We ran GGA-PBEsol on Na2AcYTe3S [Pm, #6] and found that its atomic volume is 31.5 Å3/atom. When Cd3Mg4S6Se [R3m, #160] is calculated with PET-MAD-S 1.6 (machine-learned potential), the bulk modulus is 57 GPa. When K3HCl2 [P-3m1, #164] is calculated with DSH, the calculated smallest valence-to-conduction band gap at the same k-point is 7.573 eV. We ran HSE on MgPd2Cd [Fm-3m, #225] (constrained to the MgPd2Cu lattice) and found that its calculated energy gap is 0.00 eV.